First-principles data

At the DFT (r2SCAN) level, Pᵢ migration in baddeleyite-type HfO₂ (path: the lowest for long-range travel within one plane, charge -1) (remark: not checked against measurements) shows a migration barrier Em of 1.59 eV, an activation volume for migration (positive when the barrier increases with pressure) of 14.6 Å³, a ∂Em/∂ε_biax in the (001) plane, tensile strain positive of -123 meV/% and a strain derivative of the migration barrier for uniaxial stress along [100] (tensile strain positive) of -152 meV/%.
According to RPBE on r2SCAN geometries, Moᵢ migration in hexagonal Ti₂AlN in P6₃/mmc, hexagonal (remark: not checked against measurements) has a migration barrier within the (001) plane of 0.37 eV and a dissolution energy of Mo at the rate-limiting saddle point (reference: bulk molybdenum) of 3.58 eV.
According to RPBE, a Si vacancy in tetragonal Zr₂Si in I4/mcm, tetragonal (remark: the same calculation in r2SCAN missed its lab check on diffusion in compounds; a lower path may exist) has a basal-plane migration energy of 5.27 eV and an activation enthalpy of diffusion perpendicular to c, ΔHf + ΔHm, at stoichiometry and 300 °C of 7.57 eV.
According to hybrid DFT (HSE06), Ptᵢ migration in GaN (path: the lowest for long-range travel within one plane, charge 0) (remark: not checked against measurements) has a migration barrier Em of 1.15 eV, an activation volume for migration (positive when the barrier increases with pressure) of 0.9 Å³, a ∂Em/∂ε_biax in the (001) plane, tensile strain positive of -50 meV/%, a smallest signed change in migration barrier per unit tensile strain over all orientations, uniaxial stress along [100] of -61 meV/% and an upper limit over orientations of the slope of hopping barrier versus tensile strain, uniaxial loading along [100] of 71 meV/%.
At the hybrid DFT (HSE06) level, diffusion of the Al interstitial or interstitialcy along the Σ5 (001) twist grain boundary in diamond-cubic Si (charge +1) (remark: not checked against measurements; no finite-size charge correction) shows an activation energy for migration along [310] of 1.61 eV and an activation energy for migration along [-130] of 1.67 eV.
According to RPBE, diffusion of the interstitial C along the Σ5 (310)[001] symmetric tilt grain boundary in CsCl-type NiAl (remark: not checked against measurements) has an activation energy for migration along [001] of 0.42 eV, an activation energy for migration along [1-30] of 1.53 eV, a lowest-direction migration energy relative to bulk of 0.01 eV and a migration barrier in the easiest direction minus the bulk's, plus the segregation energy of -1.56 eV.
According to RPBE, an isolated Rh adatom on an (331)-oriented fcc Rh surface (in a larger cell of 180 sites, ideal cut) (remark: the same calculation in r2SCAN missed its lab check; a lower path may exist) has a migration barrier perpendicular to [-110] of 1.12 eV.
At the HSE06 on r2SCAN geometries level, Tiᵢ migration in tetragonal Mo₂N in I4₁/amd, tetragonal (remark: not checked against measurements; the host's order may not be its lowest; the perfect host can distort, which makes this less sure; a lower, rearranged form of the interstitial may be missing; a lower path may be missing; a hybrid on so coarse a k-mesh is unreliable in a metal) shows an Em along [100] of 0.49 eV.
At the DFT (r2SCAN) level, a Ti vacancy in tetragonal Al₃Ti in I4/mmm, tetragonal (D022 structure) (remark: this method missed its lab check on diffusion in compounds) shows a basal-plane migration energy of 2.87 eV and an activation enthalpy of diffusion perpendicular to c, ΔHf + ΔHm, at stoichiometry and 300 °C of 4.36 eV.
At the RPBE on r2SCAN geometries level, vacancy-assisted Co migration in tetragonal WSi₂ in I4/mmm, tetragonal (on Si's site, paired with a vacancy of Si) (remark: not checked against measurements; activation energies built on it missed their lab check) shows a migration barrier within the (001) plane of 0.29 eV, an upper bound on the barrier to 3D long-range migration, Em of 1.90 eV and a peak energy of the highest impurity–vacancy exchange step, measured from the most strongly bound impurity–vacancy pair of 0.10 eV.
At the DFT-PBEsol level, the Mo adatom on Al-terminated A15 Mo3Al(210) (ideal cut, lowest-energy termination) (remark: the same calculation in r2SCAN missed its lab check on pure metals' adatoms; a lower path may exist; this ideal face wouldn't be stable in equilibrium) shows a migration barrier perpendicular to [001] of 2.59 eV and an effective diffusion barrier across [001], formation energy plus migration barrier, stoichiometric crystal at 300 °C of 3.02 eV.
At the DFT (r2SCAN) level, migration of the P_{N}–V_{N} pair in TiN (path: the lowest for long-range travel) (remark: not checked against measurements) shows a migration barrier Em of 3.61 eV.